formula, space group, case, theory, remark, (PF/τ)_max (300 K) [×10¹⁰ W/(m K² s)], (PF/τ)_max (600 K) [×10¹⁰ W/(m K² s)], (PF/τ)_max (900 K) [×10¹⁰ W/(m K² s)]
Pb1 Sb2 Te4, "R-3m, #166", mobile electrons, r2SCAN + SOC, "The undoped crystal's own electrons and holes change the coefficient by 10 μV/K or more up to 10¹⁸ per cm³ at 300 K, up to 10¹⁹ at 600 K and up to 10²⁰ at 900 K, and the second set's often at heavier doping and lower temperature too. Those values, of which some even have their sign reversed, hang on the gap, and on giving electrons and holes the same relaxation time. r2SCAN can close a real gap. HSE06 gives these bands a gap of 0.12 eV", 21, 62, 99